Calculated properties

Ti4RhAg (P4/mmm) by r2SCAN => formation enthalpy -0.34 eV per atom